At the LDA level, CsRbMgSe2 (space group P-4m2) shows an energy of formation of -0.87 eV/atom.

At the PBE+rVV10L level, PbSiN2 (space group P3m1) (-1% biaxial strain in the (0001) plane) shows a calculated band gap of 0.77 eV.

At the Stillinger-Weber (force field) level, ordered Hg$_{0.5}$Zn$_{0.5}$S (space group Cm, No. 8) (-1.5% biaxial strain in the (010) plane) shows an energy relative to the unstrained cell of 3.845 meV/atom and a mean in-plane stress, positive in tension of -1.829 GPa.

At the PET-OMat-S (machine-learned potential) level, In$_2$SbCl (space group Pmn2$_1$, No. 31) (+2% uniaxial strain along [010]) (remark: without LO-TO splitting) shows a top optical phonon of 196 cm-1.